formula	space group	functional	remark	result
RbLiPb2S3	Cm	rVV10	-	electron effective mass m* 0.73 m_e
CoNi2AuIn2	P-4m2	PBEsol	not the ground state	formation energy from the elements 0.07 eV atom⁻¹